Simulation summary

* Al4GeC2 [P63/mmc]: r2SCAN meta-GGA density 3.39 g/cm³, energy above competing phases 102 meV/atom, cohesive energy 4.83 eV/atom, states at Fermi level 0.13 per eV per atom
* GeS2 [Fd-3m]: r2SCAN+rVV10 density 3.93 g/cm³, energy above competing phases 126 meV/atom, cohesive energy 3.68 eV/atom [experiment: GeS2 (phase not stated): density = 3.01 g/cm³, cohesive energy = 3.63 eV per atom (heats of formation)]
* Ba4Ni5Si4O20 [C2/m]: r2SCAN+U magnetic moment 0.0 μB/atom
* ZrTiN2 [P4/mmm]: PBEsol+DMFT at 600 K magnetic ions' share of the states at the poorer edge of the gap by DMFT, taken as 0 if there is no gap or a wide band sets it 0.00 %
* Na2CoAlO4 [P2/m]: r2SCAN meta-GGA magnetic moment 0.0 μB/atom
* Y2NiFeO6 [P21/c]: r2SCAN+U bulk modulus 184 GPa
* Ti2Mn3Ge [P63/mmc], double counting: fixed, bands: pbesol, kelvin: 600: PBEsol+DMFT at 600 K with a fixed double counting, paramagnetic paramagnet's gap by DMFT 0.0 eV, mass enhancement by DMFT 2.17, electronic heat capacity coefficient γ by DMFT, per formula unit 34.7 mJ/(mol K²), paramagnet's largest lasting local moment along one axis by DMFT 1.08 μB, largest instantaneous local moment along one axis by DMFT 2.31 μB
* Eu(SH)Br [P63mc]: r2SCAN+rVV10 shear modulus 6 GPa, Young's modulus 16 GPa
* Ag3Sn5Bi2 [P3m1]: r2SCAN+rVV10 volume 30 Å³/atom
* WMnB4 [R-3m]: r2SCAN meta-GGA largest atomic moment 2.76 μB, magnetisation 0.00 T, size of the spin polarisation at Fermi level 0.00 %, lead of parallel spins over the best other order -82 meV per magnetic atom
* InGaV2O6 [P2/c]: r2SCAN+U density 5.56 g/cm³, energy above competing phases 7 meV/atom
* Ti5Co2CuC5 [P4/mmm]: r2SCAN meta-GGA density 5.78 g/cm³, cohesive energy 6.41 eV/atom, states at Fermi level 0.148 per eV per atom